Simulation summary

When a neutral Rh vacancy in Sc4RhPdGa2 (R-3m) (32-atom cell) is calculated with r2SCAN, the density of states within about 0.4 eV of the Fermi level is 0.571 states/eV per atom.

When Na incorporated on the Nb sublattice in Nb-W compound NbW₂ (Fd3̄m) (1 in 8) is calculated with PBEsol, the density of states within about 0.4 eV of the Fermi level is 0.726 states/eV per atom.

When C incorporated on the N sublattice in scandium nitride Sc₃N₂ (P3̄m1) (1 in 14) is calculated with HISS, the density of states within about 0.4 eV of the Fermi level is 0.284 states/eV per atom.

When Br substituting for Se in CaLaSe2 (I41/amd) (1 in 16) is calculated with PBEsol, the density of states within about 0.4 eV of the Fermi level is 0.416 states/eV per atom.

When a neutral Mg vacancy in magnesium zirconium nitride MgZr₃N (Pm3̄m) (35-atom cell) is calculated with HSE06, the density of states within about 0.4 eV of the Fermi level is 0.452 states/eV per atom.

We ran LDA on Mo substituting for Nb in Nb3S4 (P63/m) (1 in 12) and found that its density of states within about 0.4 eV of the Fermi level is 0.399 states/eV per atom.

We ran r²SCAN+D3(BJ) on Te incorporated on the Se sublattice (site 4 of 4) in tantalum molybdenum selenide TaMo₃Se₈ (P6̄m2) (1 in 24) and found that its density of states within about 0.4 eV of the Fermi level is 0.205 states/eV per atom.

We ran r²SCAN+SOC on Br incorporated on the B sublattice in AlB2-type MgB₂ (1 in 48) and found that its density of states within about 0.4 eV of the Fermi level is 0.188 states/eV per atom.

We ran r2SCAN on NbZrCN (P3m1) and found that its density of states within about 0.4 eV of the Fermi level is 0.210 states/eV per atom.

When In substituting for Mg in Mg2Ga5 (I4/mmm) (1 in 12) is calculated with PBEsol, the density of states within about 0.4 eV of the Fermi level is 0.279 states/eV per atom.

When the Sc-Zr-Rh compound ScZr₃Rh₁₂ (P4/mmm) is calculated with GAM, the density of states within about 0.4 eV of the Fermi level is 0.976 states/eV per atom.

We ran HISS on the La-Zn-In compound La₂Zn₂In₃ (P2₁/m) and found that its density of states within about 0.4 eV of the Fermi level is 0.299 states/eV per atom.

We ran HSEsol on a neutral Pd vacancy in Y-Pd-Al compound YPdAl₅ (P4/mmm) (28-atom cell) and found that its density of states within about 0.4 eV of the Fermi level is 0.265 states/eV per atom.

We ran HSE06 on Sn incorporated on the In sublattice in Mg-Zn-In compound Mg₅Zn₂In (Fmmm) (1 in 4) and found that its density of states within about 0.4 eV of the Fermi level is 0.343 states/eV per atom.

We ran r2SCAN on the Hf-Zr-Ag-Au compound Hf₂Zr₄AgAu (P4/mmm) and found that its density of states within about 0.4 eV of the Fermi level is 0.824 states/eV per atom and its energy of mixing from HfZr2Ag and HfZr2Au in the P4/mmm structure is -2.868 meV/atom.

When Zr3TiCo2Ni2Ge4 (Pm) is calculated with HISS, the density of states within about 0.4 eV of the Fermi level is 0.370 states/eV per atom and the energy of mixing from Zr2CoNiGe2 and Ti2CoNiGe2 in the Pmc21 structure is 8.008 meV/atom.